According to optPBE-vdW, Pd3Ti3GeSi2 (space group Imm2) has a median photon energy of the optical transitions of 2.348 eV.
At the PBEsol level, the ZnCuPdCa(11-20) surface (space group R3m) (8.5 Å thick) shows an electron work function of 3.92 eV.
According to PET-OMat-S (machine-learned potential), Au9CuAg2 (space group Cmmm) has a bulk modulus K of 124 GPa.
According to r2SCAN, ordered In0.2Ga0.2Al0.6As (space group Cm) has a mean atomic volume of 23.9 Å³ per atom.
When LiSbF6 (R-3) is measured, a = 5.18, c = 13.6 Å (rhombohedral, single crystal, single-crystal X-ray diffraction). At the r2SCAN level, LiSbF6 (space group R-3) shows a c-axis lattice parameter of 13.62 Å.
At the SOGGA level, the Sn2CuSr(0 0 1) surface (space group Cmcm) (9.0 Å thick) shows an electron work function of 3.90 eV.
At the LDA level, the ordered Mg0.5Zn0.5S(0 1 0) surface (space group Pnma) (7.3 Å thick) (remark: doubtful: the cells may differ in a second way, such as a distortion that only some of them made, so their differences needn't come from the stated change) shows a calculated E_gap of 2.68 eV.
According to r2SCAN, Sc6Te5BrS6 (space group P-1) (far pair) has a N(E) within ~0.4 eV of EF of 0.272 states/eV per atom.
According to PBEsol, Fe replacing vanadium (9-fold site) in AlV3 (space group P4/mmm) (on 1 of 24 sublattice sites) has an energy of substitution of 0.03 eV.
At the HSE06 level, Pd replacing Ir (14-fold site) in ZnIr5Mg2B2 (space group P4/mbm) (on 1 of 20 sublattice sites) shows a N(E) within ~0.4 eV of EF of 0.229 states/eV per atom.
At the HSE06 level, the (010) surface of CdHgZn3Te5 (space group Cm) (4.4 Å film) shows a mean distance to the closest neighbouring atom of 2.621 Å, a slab thickness between the outermost nuclei of 3.135 Å and a minimum atomic pair distance r_min of 2.575 Å.
At the vdW-DF-cx level, Nb replacing Sn in ordered Mg1.5Cd0.5SnO4 (space group C2/m) (on 1 of 4 sublattice sites) shows a calculated largest eigenvalue gap in the neighborhood of the Fermi level of 1.575 eV and a calculated highest occupied to lowest unoccupied eigenvalue gap of 0.000 eV.
According to MS-B86bl, the (10-10) surface of Mg2Ge (space group P-62m) (18.5 Å film) (remark: doubtful: it includes the strain energy of another functional's geometry) has a surface formation energy of 0.85 J m⁻².
According to PBEsol, the BiSO3F(0 0 1) surface (space group P2_1/m) (12.9 Å thick) has a CBM depth below vacuum of 3.70 eV.
At the r2SCAN level, the (010) surface of WSnS3Te (space group Imm2) (8.7 Å film) shows a VBM depth below vacuum of 4.87 eV.
According to HSE06, the (110) surface of La2YCu3O6 (space group C2/m) (10.8 Å film) has a CBM depth below vacuum of 1.30 eV.
At the PBEsol0 level, ReMg7P4N12 (space group P1) (middle pair) (remark: doubtful: it includes the strain energy of another functional's geometry) shows a defect–defect interaction energy (negative if attractive) of -2.267 eV.
At the r2SCAN+SOC level, the La2SrS2F4(1 0 0) surface (space group I4/mmm) (8.0 Å thick) shows a surface formation energy of 0.78 J m⁻².
According to revTPSS, W replacing Ru in Ru2ZrBa3O9 (space group P6_3/mmc) (on 1 of 4 sublattice sites) has a N(E) within ~0.4 eV of EF of 0.345 states/eV per atom.
According to LDA, the AlZnCuPd(1 1 0) surface (space group P4mm) (8.6 Å thick) (remark: doubtful: it includes the strain energy of another functional's geometry) has a surface formation energy of 1.71 J m⁻².
At the r2SCAN level, neutral antisite Ag on the Cu sublattice (site 3 of 3) in Cu7Ag (space group Cmmm) (32-atom supercell) shows an average outward breathing displacement of the defect's nearest neighbours of 0.056 Å and a largest displacement magnitude among host-lattice atoms of 0.079 Å.
At the r2SCAN level, Sb replacing Ge (8-fold site) in Pd4ScCa2Ge3 (space group P-4m2) (6.67% Sb-doped) shows a N(E) within ~0.4 eV of EF of 0.530 states/eV per atom.
At the PET-OMAD-S (machine-learned potential) level, Ca2Au4AgGa3 (space group P-4m2) shows a formation energy of -0.51 eV per atom.
At the PBEsol level, the Zn5PtY6(0 1 0) surface (space group Cmmm) (7.4 Å thick) shows an electron work function of 3.63 eV.